Computed values

A neutral O vacancy (site 7 of 8) in SiO2 in P1 (24-atom cell) was studied in DFT (LDA), where its computed largest eigenvalue gap in the neighborhood of the Fermi level equals 4.842 eV and its computed gap between the highest occupied and lowest unoccupied levels equals 4.842 eV. In experiments on undoped SiO2 (quartz, P3121), the band gap is 9.0 eV (approximate).
Iodine replacing selenium (I_Se) in bismuth oxyselenide in I4/mmm (site fraction 1/5) was studied in DFT-PBEsol, where its computed largest eigenvalue gap in the neighborhood of the Fermi level equals 0.570 eV and its computed gap between the highest occupied and lowest unoccupied levels equals 0.000 eV.